crystal; method; shortest distance to an Pd atom at the transition state of the lowest-barrier hop [Å]; perpendicular height at the transition state for the most favourable hop, referenced to the clean surface's highest atom [Å]; Bader charge at the saddle point of the lowest-barrier hop [e]; Hirshfeld spin moment (absolute value) of the diffusing adatom at the top of the lowest hopping barrier [μ_B]
Ru adatom on Pd(111); GGA-PBEsol; 2.38; 1.71; 0.34; 2.62